Simulation summary

According to PBEsol, the (001) surface of Co₂Fe (I4/mmm) (10.6 Å film) has a workfunction of 4.71 eV.